Computed values

orthorhombic HfO2 (No. 29), titanium-on-hafnium substitution, charge +2, spin 1, about C1 symmetry, nucleus: O with 1 Ti at 2.07 Å, 2 Hf at 2.14 to 2.31 Å and 1 O at 2.24 Å, 2.62 Å from the atom with the most spin
functional: r2SCAN on HSE06 geometries
remark: a lower, rearranged state exists; the electron may be partly the host's own; in a test radical the isotropic part was over 25% off the all-electron value
a_iso(¹⁷O): -43.5 MHz
¹⁷O anisotropic HFCC A_aniso (A∥ = A_iso + 2A_aniso): -35.9 MHz

wurtzite ZnO (P63mc), Tc on Zn's site, charge +2, spin 1/2, about Cs symmetry, nucleus: O with 1 Tc at 1.84 Å and 3 Zn at 2.08 to 2.19 Å, 1.84 Å from the atom with the most spin
functional: HSE06
remark: the ground state is unsure
a_iso(¹⁷O): -5.16 MHz
¹⁷O anisotropic HFCC A_aniso (A∥ = A_iso + 2A_aniso): -15.4 MHz
¹⁷O nuclear quadrupole coupling e²Qq/h: 3.21 MHz
EFG asymmetry (Vxx − Vyy)/Vzz: 0.44
spin-up minus spin-down electron count in the atom's Voronoi cell: 0.086 electrons
site-projected net spin of s character (PAW sphere): 0.001 electrons

beta-Ga2O3, pair made of a magnesium-on-gallium substitution and a hafnium-on-gallium substitution, charge +1, spin 1/2, on the Ga site with 6 O at a mean 2.00 Å and the Ga site with 6 O at a mean 2.00 Å, about C1 symmetry, nucleus: O with 2 Ga at 1.92 to 2.09 Å and 1 Mg at 2.12 Å, with the most spin
functional: HSE06
a_iso(¹⁷O): -52.6 MHz
¹⁷O anisotropic HFCC A_aniso (A∥ = A_iso + 2A_aniso): -129 MHz
¹⁷O nuclear quadrupole coupling e²Qq/h: -14.0 MHz
EFG asymmetry (Vxx − Vyy)/Vzz: 0.42
spin-up minus spin-down electron count in the atom's Voronoi cell: 0.874 electrons
site-projected net spin of s character (PAW sphere): 0.013 electrons

theta-Al2O3, pair made of an aluminum vacancy defect and a nitrogen-on-oxygen substitution, charge -2, spin 1, on the Al site with 4 O at a mean 1.77 Å and the O site with 3 Al at a mean 1.83 Å, about Cs symmetry, nucleus: O with 4 Al at 1.81 to 2.09 Å, 2.44 Å from the atom with the most spin
functional: DD-PBE0 on HSE06 geometries
a_iso(¹⁷O): -23.9 MHz
¹⁷O anisotropic HFCC A_aniso (A∥ = A_iso + 2A_aniso): -5.91 MHz
¹⁷O nuclear quadrupole coupling e²Qq/h: -1.35 MHz
spin-up minus spin-down electron count in the atom's Voronoi cell: 0.068 electrons